{"compound": "tetragonal Ca2PbGe2(201) surface", "space_group": "P4/mbm", "method": "DFT (r2SCAN)", "work function φ [eV]": 3.6}
{"compound": "Mn5FeCo4", "space_group": "P4/mmm", "method": "DFT (r2SCAN)", "E_f [eV/atom]": -0.1}
{"compound": "orthorhombic Zr3Ag4Zn2", "space_group": "Cccm", "method": "DFT (r2SCAN)", "density ρ [g/cc]": 8.62, "energy relative to competing phases [meV/atom]": 24, "cohesive energy (E_coh) [eV/atom]": 3.65, "D(EF) [per eV per atom]": 0.33}
{"compound": "half-Heusler NdPdBi", "method": "r2SCAN+rVV10", "largest eigenvalue of κ_lat (r2SCAN, phonon BTE, T = 300 K) [W/mK]": 5.25}
{"compound": "orthorhombic Nd2Zn2Ga3", "space_group": "Cmcm", "system": "spin-orbit: if heavy", "method": "anisotropic Eliashberg theory in r2SCAN", "anisotropic Migdal–Eliashberg critical temperature Tc (r²SCAN, SOC-corrected where applicable) [K]": 1.7}
{"compound": "orthorhombic HfTi2N", "space_group": "Cmmm", "method": "DFT (r2SCAN)", "V/N [Å³ per atom]": 15}
{"compound": "tetragonal strontium nickel molybdate", "method": "Boltzmann equation in the hybrid HSE06", "remark": "without scattering by spins", "κph anisotropy ratio (max/min, 300 K, HSE06-BTE)": 1.12, "lowest directional lattice thermal conductivity at room temperature from the Boltzmann transport equation with HSE06 [W/mK]": 2.27, "average lattice thermal conductivity at room temperature from the Boltzmann transport equation (HSE06) [W/mK]": 2.36}
{"compound": "triclinic PbCuAsO4", "space_group": "P-1", "system": "temperature: 600, bands: hse06, doping: 19", "method": "r2SCAN's bands fitted to HSE06's (with spin-orbit coupling)", "bandgap of the input band structure (HSE06 with spin-orbit coupling, negative if the bands overlap) [eV]": 3.05}